Computed values

* Au1 Ga3 Mg3 Pd2 (No. 189): HSE06 DOS within ~0.2 eV of E_F 0.279 states/eV per atom
* Co1 N1 Zn3 (No. 123), +1% uniaxial strain along [001]: SCAN+rVV10 DOS within ~0.2 eV of E_F 0.261 states/eV per atom, spin polarisation near the Fermi level -17.61 %, largest atomic spin magnetic moment 0.863 Bohr magnetons, energy relative to the unstrained structure 1.088 meV per atom, uniaxial normal stress (compression negative) 2.808 GPa
* Al1 Pd2 Ta1 (No. 123), +2% biaxial strain in the (001) plane, other dimensions held: HISS+SOC DOS within ~0.2 eV of E_F 0.505 states/eV per atom, ⟨v_F⟩ 6.153 10⁵ m/s, energy relative to the unstrained structure 14.63 meV per atom, average in-plane stress (tensile positive) 7.709 GPa
* Mo3 W1 (No. 223): HSEsol+SOC DOS within ~0.2 eV of E_F 0.454 states/eV per atom
* TiSi2S6 (P-31m): MS1 DOS within ~0.2 eV of E_F 0.080 states/eV per atom
* Ti1 W3 (No. 71): HSE06 DOS within ~0.2 eV of E_F 0.566 states/eV per atom, ⟨v_F⟩ 5.233 10⁵ m/s
* B2 NiAl, +2% uniaxial strain along [110], other dimensions held: revTPSS DOS within ~0.2 eV of E_F 0.421 states/eV per atom, ⟨v_F⟩ 6.930 10⁵ m/s, energy relative to the unstrained structure 4.637 meV per atom, uniaxial normal stress (compression negative) 6.344 GPa
* Fe1 Ta5 (No. 123), +2.4% biaxial strain in the (100) plane, other dimensions held: LDA DOS within ~0.2 eV of E_F 0.908 states/eV per atom, spin polarisation near the Fermi level 4.98 %, largest atomic spin magnetic moment 0.718 Bohr magnetons
* Al5 Nb1 Rh4 (No. 123), on the lattice of NbNi4Al5: LDA DOS within ~0.2 eV of E_F 0.271 states/eV per atom
* Au2 Mg1 Si2 Ti1 (No. 187): HSE06 DOS within ~0.2 eV of E_F 0.233 states/eV per atom, largest atomic spin magnetic moment 0.057 Bohr magnetons
* N1 Sc1 Sn1 Zr1 (No. 186), on the lattice of ScTiSnN: MS2 DOS within ~0.2 eV of E_F 0.351 states/eV per atom
* Cu1 Mg3 Pt2 (No. 65): vdW-DF-cx DOS within ~0.2 eV of E_F 0.346 states/eV per atom
* C2 N2 Nb3 V1 (No. 123): r2SCAN-L DOS within ~0.2 eV of E_F 0.545 states/eV per atom
* Cu1 Ga1 La1 Ni1 (No. 160), -3% uniaxial strain along [1-100]: HSE06 DOS within ~0.2 eV of E_F 0.558 states/eV per atom, ⟨v_F⟩ 4.729 10⁵ m/s, energy relative to the unstrained structure 4.754 meV per atom, uniaxial normal stress (compression negative) -3.084 GPa
* Co1 Ir1 Ru1 Ta1 (No. 47): LDA DOS within ~0.2 eV of E_F 0.876 states/eV per atom, ⟨v_F⟩ 3.916 10⁵ m/s
* F3 Rb1 Ta1 (No. 221), -1.5% biaxial strain in the (001) plane: HSE06 DOS within ~0.2 eV of E_F 0.746 states/eV per atom, average in-plane stress (tensile positive) -0.061 GPa
* Ba1 Ca1 Mg1 (No. 107), on the lattice of BaCaZn: LDA DOS within ~0.2 eV of E_F 1.087 states/eV per atom, ⟨v_F⟩ 3.202 10⁵ m/s
* Nb4Rh (I4/m): r2SCAN DOS within ~0.2 eV of E_F 0.678 states/eV per atom
* 1T-NbTe2: optB86b-vdW DOS within ~0.2 eV of E_F 0.693 states/eV per atom, ⟨v_F⟩ 4.265 10⁵ m/s
* Ag1 Al6 Ir1 Ti1 (No. 99), on the lattice of TiIrCuAl6: PBEsol DOS within ~0.2 eV of E_F 0.393 states/eV per atom
* Au1 Cu2 In2 Pd1 Zr2 (No. 115): LDA DOS within ~0.2 eV of E_F 0.227 states/eV per atom
* Cr1 Ta5 (No. 12), -2% uniaxial strain along [001]: PBEsol DOS within ~0.2 eV of E_F 1.217 states/eV per atom, energy relative to the unstrained structure 4.079 meV per atom, uniaxial normal stress (compression negative) -3.918 GPa
* Ga1 La4 Mg3 (No. 166), at 1 GPa: HSE06 DOS within ~0.2 eV of E_F 0.862 states/eV per atom
* Be3 S2 Sn1 Te2 (No. 156), at 6 GPa: vdW-DF3-opt2 DOS within ~0.2 eV of E_F 0.202 states/eV per atom
* Hf2Pb2CGe3 (Pmm2): PBEsol DOS within ~0.2 eV of E_F 0.576 states/eV per atom
* Ti4AgC2Sb (P-6m2): vdW-DF-cx DOS within ~0.2 eV of E_F 0.621 states/eV per atom
* C4 Hf1 Si2 V1 (No. 156): TPSS DOS within ~0.2 eV of E_F 0.259 states/eV per atom
* LuRu3B (Pm-3m), on the lattice of HfRu3B: rev-vdW-DF2 DOS within ~0.2 eV of E_F 1.321 states/eV per atom
* Mo1 Ta1 (No. 227): PBEsol DOS within ~0.2 eV of E_F 0.690 states/eV per atom, ⟨v_F⟩ 6.933 10⁵ m/s, free-carrier plasma energy averaged over all directions 8.047 eV, orientation-averaged ρλ product 6.414 10⁻¹⁶ Ω m²
* Hf2 N1 (No. 164): HSE06 DOS within ~0.2 eV of E_F 0.519 states/eV per atom, ⟨v_F⟩ 4.123 10⁵ m/s
* CsAgAlF6 (C2): LDA DOS within ~0.2 eV of E_F 0.845 states/eV per atom
* Mo1 Nb1 Se1 Te3 (No. 156): vdW-DF-C09 DOS within ~0.2 eV of E_F 0.595 states/eV per atom